Computed values

## ordered Sc<sub>0.75</sub>Ga<sub>0.25</sub>N (Cmmm, no. 65), -0.5% biaxial strain in the (010) plane
DFT (PBEsol) results
remark: without LO-TO splitting
highest Γ-point phonon frequency: 671 1/cm

## Ga1 In5 P4 Sb2 (P3m1, no. 156)
DFT (PBEsol) results
remark: without LO-TO splitting
highest Γ-point phonon frequency: 335 1/cm